bare Pt(111) substrate, ordered monolayer of the phosphonic acid C6H6F9O3P (R-PO(OH)2 → RPO3H* + ½ H2, R = 1H,1H,2H,2H-perfluorohexyl)
functional: r²SCAN+rVV10 on rev-vdW-DF2 geometries
remark: not checked against measurements; a small difference, which magnifies errors
ΔE per added molecule (2.50 → 3.00 molecules/nm², ΔE < 0 favorable): -1.6 eV
ΔE per added molecule (3.00 → 3.75 molecules/nm², ΔE < 0 favorable): -1.5 eV

clean tetragonal W2N(001) with the β-Mo2N structure, ordered monolayer of the carboxylic acid C19H38O2 (R-COOH → RCOO* + ½ H2, R = octadecyl)
functional: optB88-vdW on rev-vdW-DF2 geometries
remark: not checked against measurements; the uncoated surface has a lower, rebuilt form; a small difference, which magnifies errors
ΔE per added molecule (3.64 → 5.46 molecules/nm², ΔE < 0 favorable): -5.2 eV